Calculated properties

Formula, Space group, Case, Method, Remark, Result
monoclinic Cu3Ag5, P2/m, -, HSE03, -, average volume per atom 15.7 Å^3/atom
RbSeO2F, P21/m, -, hybrid DFT (HSE06), doubtful, electron effective mass m* 1.15 mₑ
rhombohedral Zn2Cd5Se7, R3m, -, DFT (r2SCAN), -, average volume per atom 27.1 Å^3/atom
monoclinic CdMgTe2, Cm, -, r²SCAN0, -, calculated minimum direct band gap 3.239 eV
K2Ga2S3Se, R3m, on the lattice of Tl2Ga2S3Se, r²SCAN+D3(BJ), -, calculated energy gap 0.00 eV
YBa2Ag3O6, P4/mmm, at 8 GPa, hybrid DFT (HSE06), -, calculated energy gap 0.00 eV
cubic AlPt3, Pm-3m, +1% biaxial strain parallel to (111), DFT (PBEsol), -, electronic DOS in a window of about ±0.2 eV centered on the Fermi energy 0.667 states/eV per atom; Fermi-surface average of vF 3.836 10⁵ m/s; strain energy 3.593 meV atom⁻¹; direction-averaged in-plane stress σip (positive for tension) 4.327 GPa
triclinic C20Cl14N4, P-1, at p = 3 GPa, WC, -, electron effective mass m* 1.88 mₑ
monoclinic BiAc2Li4K2Sb3, Cm, -, DFT (r2SCAN), -, calculated minimum direct band gap 1.009 eV
Al3PAsSb, P3m1, -, OFR2, doubtful: it includes the strain energy of another functional's geometry, E_f -0.41 eV atom⁻¹
rhombohedral Al4Cu2Ag, R-3m, in the unit cell of AgCu2Sn4, hybrid DFT (HSE06), -, electronic DOS in a window of about ±0.2 eV centered on the Fermi energy 0.328 states/eV per atom
monoclinic Ir2SbAsS2, P21, "[100], [010] shear strain component = +6.75%", TASK, -, calculated energy gap 1.55 eV